First-principles data

gas-phase reaction BHBr2 → BBr + HBr / rev-vdW-DF2//ωB97M-V (remark: the same calculation in ωB97M-V missed its lab check on main-group barriers; the saddle lies below the separated products) / enthalpy of activation at 298 K for a single step: 297.3 kJ mol⁻¹
InGaZnO4 with an amorphous structure, O atom (bonded to 1 In, 1 Ga and 2 Zn; 3.73 Å from the defect) at an O vacancy holding one H (charge +1; as H on metal; the missing O was bonded to 2 In and 1 Zn; nearest metals In at 2.1 Å, In at 2.1 Å, Zn at 2.3 Å, Ga at 2.9 Å and Zn at 3.1 Å) / DFT (r2SCAN) (remark: not checked against measurements; a learned potential made the glass; the structure isn't a minimum in HSE06; without the cell's charged background, about 0.2 eV higher per unit of positive charge; with the core hole its sign may differ) / initial-state chemical shift of the O 1s binding energy from its mean in the defect-free film: -0.83 eV / initial-state oxygen 1s core-electron binding energy minus that of the same atom without the defect: -0.04 eV
zinc-blende SiGe (F-43m), interstitial Ge, an ordered alloy, charge +1, spin 1/2, about Cs symmetry, nucleus: Si with 4 Ge at 2.40 to 2.41 Å, 4.62 Å from the atom with the most spin / DD-PBE0 on HSE06 geometries (remark: this charge is never the stable one; the isotropic part lacks core polarization) / isotropic HFCC of ²⁹Si: -68.1 MHz / silicon-29 dipolar hyperfine coupling constant (A∥ − A_iso)/2: -2.85 MHz
atomic H on the Ni-terminated δ-Ni2Si(100) surface, axes b < a < c, 1.9 H atoms/nm², most stable site / rev-vdW-DF2 / maximum displacement of the host atoms: 0.17 Å / strain energy in the host matrix: 0.13 eV
atomic zinc adsorbed as a layer on Mo(110), 1.12 nm² of surface per periodic cell / r2SCAN+rVV10//rev-vdW-DF2 (remark: not checked against measurements) / mean adsorption energy per adsorbate at 0.9 per nm² (negative values mean binding): -1.90 eV / mean adsorption energy per adsorbate at 14.3 per nm² (negative values mean binding): -2.44 eV / mean adsorption energy per adsorbate at 18.7 per nm² (negative values mean binding): -2.17 eV
amorphous SiO2 with 4.1 OH per nm², reaction [C4H10O3P]* + Ru(tmm)(CO)3 → [C4H10O3P]Ru(tmm)(CO)2* + CO (Ru(tmm)(CO)3 = tricarbonyl(trimethylenemethane)ruthenium) at a full inhibitor layer of butylphosphonic acid (bound by BuPO3H2 + OH* → PC4H10O3* + H2O; 3.4 per nm²), less one molecule per cell,, 1.45 nm² cell / r2SCAN+rVV10 (remark: an unconfirmed saddle; one patch of a glass that a learned potential made; the slab has a lower form) / length of the reacting Ru–O bond in the transition-state structure: 2.71 Å / length of the reacting Ru–C bond in the transition-state structure: 2.69 Å
thermal ALD of TaN on N-terminated ε-TaN(10-11) from TaF5, then N2H4, doses: 10 Pa for 2 s then 100 Pa for 10 s, with 5 s purges / a mean-field microkinetic model on optB88-vdW//rev-vdW-DF2 (worse than guessing on published processes) (remark: this model missed its lab check; the model lacks some of a nitride's states, so a lack of growth may be false; self-limited growth, off the film's composition) / net per-cycle N growth at 400 °C: 0.35 atoms/nm² / net per-cycle Ta growth at 400 °C: 0.24 atoms/nm²
native copper oxide modeled as Cu2O(100) with 5.6 bridging OH nm⁻², reaction C5H7O2* + H2O → Hacac + OH* at a full inhibitor layer of acetylacetone (enol) (bound by Hacac + OH* → C5H7O2* + H2O; 2.8 per nm²), 10 Pa gas pressure, 1.43 nm² cell / transition-state theory on r2SCAN+rVV10 (remark: this method missed its lab check on layers' densities and losses; a higher saddle may lie on the way; the saddle covers only part of the step; the top comes before the co-reactant splits) / Arrhenius activation energy referenced to the adsorbed state at 250 °C: 0.80 eV / log10 of the attempt frequency for reaction from the adsorbed state in s⁻¹ at 250 °C: 12.5 / log10 of the forward rate constant from the adsorbed state (s⁻¹) at 250 °C: 4.9 / log10 k_r (reverse reaction, k_r in s⁻¹) at 250 °C: 5.7 / log10 γ (γ = reaction probability per collision) at 250 °C: -7.2
an isolated pair of neutral H and Pt atoms, lowest electronic state found, spin-unrestricted / scalar-relativistic r2SCAN / excess of α over β electrons at an interatomic distance of 0.07 Å: 1 / excess of α over β electrons at an interatomic distance of 0.1 Å: 1 / excess of α over β electrons at an interatomic distance of 0.125 Å: 1 / excess of α over β electrons at an interatomic distance of 0.15 Å: 1 / excess of α over β electrons at an interatomic distance of 0.2 Å: 1 / excess of α over β electrons at an interatomic distance of 0.25 Å: 1
an isolated pair of neutral P and Ga atoms, lowest electronic state found, the interaction energy over the bare nuclei's repulsion / scalar-relativistic r2SCAN (remark: not checked against measurements) / V(r)/[Z₁Z₂e²/(4πε₀r)] at a separation of 1.1 Å: 0.00699 / V(r)/[Z₁Z₂e²/(4πε₀r)] at a separation of 1.2 Å: 0.00493 / V(r)/[Z₁Z₂e²/(4πε₀r)] at a separation of 1.3 Å: 0.00337 / V(r)/[Z₁Z₂e²/(4πε₀r)] at a separation of 1.4 Å: 0.00218 / V(r)/[Z₁Z₂e²/(4πε₀r)] at a separation of 1.5 Å: 0.00130 / V(r)/[Z₁Z₂e²/(4πε₀r)] at a separation of 1.6 Å: 0.000655
amorphous HfO2 on monolayer WSe2, model's only Hf atom bonded to five O and one Se in the amorphous HfO2 in a stack / PBEsol on HSE06+D3(BJ) geometries (remark: atoms' shifts narrowly missed their lab check; one small model of the interface; the frozen core made Hf's shifts 21% too large in test molecules) / Hf 4f binding energy shift in the initial-state approximation, relative to the average binding energy in the interior of the amorphous HfO2: -0.08 eV
SiC (#186), cleavage along the (10-10) plane, 4H crystal, fracture plane between layers originally 0.89 Å apart, Si and C surface atoms on each half / DFT (r2SCAN) / rigid-body separation energy E_sep at a crack opening of 0.15 Å: 0.279 J m-2 / rigid-body separation energy E_sep at a crack opening of 0.3 Å: 0.917 J m-2 / rigid-body separation energy E_sep at a crack opening of 0.45 Å: 1.713 J m-2 / rigid-body separation energy E_sep at a crack opening of 0.54 Å: 2.217 J m-2 / rigid-body separation energy E_sep at a crack opening of 0.6 Å: 2.554 J m-2 / rigid-body separation energy E_sep at a crack opening of 0.8 Å: 3.643 J m-2
Cl-covered Pd(110) at a coverage of 18.7 Cl atoms/nm², starting from the clean surface, removal of one surface atom as PdCl2(g), simulation cell with a 0.86 nm² cross-section parallel to the surface / RPBE//r2SCAN+rVV10 (remark: not checked against measurements; a rebuilt layer, which a real surface needn't reach; an upper bound; its electronic state is in doubt; r2SCAN+rVV10's magnetism here may be an artefact) / lowest removal energy found among the sites, with any ligands supplied by the surface: 2.29 eV
Nb7As4 (#12), relaxed using the r2SCAN functional, b the shortest axis and a the longest / r2SCAN + Boltzmann transport with a constant relaxation time (remark: this method missed its lab check on Hall coefficients for a constant mean free path; a component's sign depends on the scattering that is assumed) / direction-averaged ordinary low-field Hall coefficient R_H at 295 K (negative for electrons): -2.76 ×10⁻¹⁰ m³/C
sapphire (Al2O3), substitutional Mg on the Al site (Mg_Al), charge +1, spin 1, about C1 symmetry, nucleus: Al with 6 O at 1.83 to 1.99 Å, 6.31 Å from the atom with the most spin / DD-PBE0 on HSE06 geometries (remark: the isotropic part lacks core polarization) / ²⁷Al Fermi contact coupling A_iso: -12.3 MHz / axial hyperfine coupling constant b of ²⁷Al with A∥ = a + 2b: 0.48 MHz
isolated Ne atom on suspended monolayer h-BN with one N monovacancy, at the permeation transition state, relaxed defect with two inequivalent sides, one labeled upper / HSE06-D3(BJ) on r2SCAN+rVV10 geometries / total spin magnetic moment: 1 μ_B / theoretical electronic bandgap at the Gamma point (periodic sheet, 71 atoms): 3.01 eV
La2TeI2 (R-3m), r2SCAN structure / DFT (PBEsol) (remark: without dispersion, so weakly bound layers or chains may lie too far apart) / v_F (Fermi-surface average): 4.33 ×10⁵ m/s
reactant complex of the gas-phase abstraction Ru(cymene)(chd) + H → Ru(cyclo[C(CH(CH3)2)CHCHC(CH2)CHCH])(chd) + H2, doublet; chd: 1,3-cyclohexadiene, cymene: p-cymene / PW6B95-D3(BJ)//ωB97X-D3(BJ) (remark: not checked against measurements) / 298 K enthalpy referenced to the isolated reactants: -1.1 kJ mol⁻¹
zinc-blende AlAs, substitutional C on the Al site (C_Al), charge state +1 / DFT (PBEsol) / diagonal element of the isotropic on-site force-constant matrix of C: 11.1 eV/Å²
Sc2C (P-3m1) / r2SCAN+rVV10//rev-vdW-DF2 (remark: not checked against measurements; counts from a magnetic state of an element, which rev-vdW-DF2 finds nonmagnetic) / Gibbs free energy of formation at 200 °C (harmonic approximation): -0.570 eV atom⁻¹ / Gibbs free energy of formation at 300 °C (harmonic approximation): -0.568 eV atom⁻¹ / Gibbs free energy of formation at 400 °C (harmonic approximation): -0.567 eV atom⁻¹
MoF2* on Si-terminated Mo3Si(110) / rev-vdW-DF2 / net Bader charge of the adsorbate: -0.10 e / work function change upon adsorption at one adsorbate per 1.35 nm²: 0.55 eV / upper end of the adsorbate's harmonic vibrational spectrum: 577 cm⁻¹
the gas-phase dissociation Si(vinyl)F3⁻ → SiF3 + C2H3⁻ / ωB97M-V//ωB97X-D3(BJ) (remark: not checked against measurements; the ion is at best metastable; a dipole-bound anion wouldn't show in this basis) / ΔE_diss(0 K): 3.88 eV
tetragonal (P42/nmc) HfO2 with Si on 3.12% of the cation sites and Sn on 3.12% of the cation sites, stress-free, one quasi-random Hf30SiSnO64 cell / r2SCAN+rVV10 (remark: the tetragonal cell is distorted, and is tetragonal only on average) / theoretical density: 10.230 g cm⁻³ / effective polar phonon frequency: 247 cm⁻¹
wurtzite GaN (#186), substitutional Ta on the Ga site (Ta_Ga), net charge +2 per defect, number density 1 x 10^20/cm^3, scattering by free charge carriers excluded / HSE06 (partly with r2SCAN force constants) + T-matrix and Boltzmann transport (remark: the same calculation in r2SCAN missed its lab check on dopants that give free carriers; the defect's scattering is probably a little low; from a small supercell, whose images affect the defect strongly) / phonon thermal conductivity normal to the c-axis at room temperature: 105 W/m-K / lattice thermal conductivity along the c axis at room temperature: 97.3 W/m-K
gaseous Sn(NEtMe)4, name: tetrakis(ethylmethylamido)tin / ωB97M-V//ωB97X-D3(BJ) (remark: not checked against measurements) / ionisation energy (vertical): 7.49 eV / AIE: 6.89 eV / adiabatic electron affinity EA_ad: 0.31 eV / vertical photodetachment energy of the anion: 1.79 eV
S in fcc Cu (at the Σ3 (111)[1-10] coherent twin STGB), substitutional (Cu replaced), solute loading 1.51 atoms per nm² / PBEsol + Landauer transport (remark: the same calculation in r2SCAN missed its lab check on pure metals' clean boundaries; the solute hardly binds there; the solute's site lies off the boundary plane; may not be converged) / RA_doped − RA_clean: 0.215 fΩ m² / area-normalized resistance: 0.242 fΩ m² / electron reflection coefficient R (mean): 21.2 % / G/A (Landauer): 0.8778 ×10¹⁵ S/m²
wz-Al0.75Sc0.25N with O impurities on 6.25% of anion lattice sites, compensated by vacancies on 2.08% of cation lattice sites, (0001) layer biaxially strained by +3%, one Al35Sc12N45O3 quasirandom cell, no configurational averaging / r2SCAN+rVV10 (remark: not checked against measurements) / a: 3.318 Å / lattice constant c: 4.838 Å
HfCo2Si2 (#139) / r2SCAN + Boltzmann transport (remark: this method missed its lab check) / phonon-limited electrical resistivity along a at 295 K: 17.9 micro-ohm cm / ρ_ph along the c axis at 295 K: 7.38 micro-ohm cm / direction-averaged phonon-limited resistivity at 295 K: 12.2 micro-ohm cm
polar orthorhombic Hf0.5Zr0.5O2 containing Ge on 6.25% of cation sites and uncompensated V_O on 1.56% of O sites, 0 GPa, one Hf15Zr15Ge2O63 quasirandom supercell, spatially uniform +P to −P switching, tetragonal pathway / r2SCAN+rVV10 (remark: this method missed its lab check; the tetragonal structure is distorted; real films switch at far lower fields) / intrinsic coercive field from the maximum slope of the switching path, forward: 10.6 MV/cm / ideal coercive field from the steepest point of the switching energy profile, backward: 10.9 MV/cm
the reaction acac* + NH3* → Hacac* + NH2* on Pt(111), Hacac: acetylacetone (enol), acac: acetylacetonate / rev-vdW-DF2 (remark: the barrier may be too low, as DFT didn't follow the whole path) / TS N···H distance (bond cleavage): 1.47 Å / d_TS(O-H), forming bond: 1.11 Å / magnitude of the imaginary frequency at the transition state in the rigid-slab approximation: 330 cm⁻¹ / Bader charge on the adsorbate in the transition state (net): -0.22 e / zero-point energy correction to the forward activation energy: -0.11 eV
Sc substituting for Al at the Σ11 (113)[1-10] symmetric tilt grain boundary in L12 Al3Sc, 0.9 solute atoms per nm² / DFT (PBEsol) (remark: not checked against measurements) / lowest segregation energy relative to the same kind of site in bulk Al3Sc (negative if bound): -0.52 eV
Ti(NH3)Br4* → Ti(NH3)Br3* + Br* on N/Ti-terminated TiN(100) / harmonic transition-state theory on r2SCAN+rVV10//rev-vdW-DF2 (remark: the same calculation in rev-vdW-DF2 missed its lab check on barriers; a lower minimum than the products' lies just after the saddle) / log10 of the site-normalized backward rate constant in s⁻¹ at unit coverages, 300 °C: 10.0